First-principles data

DFT (PBEsol) gives the (001) surface plane of CsSrBr₃ (cesium strontium bromide) (Pnma) (slab thickness = 8.1 Å) a VBM depth below vacuum of 6.38 eV.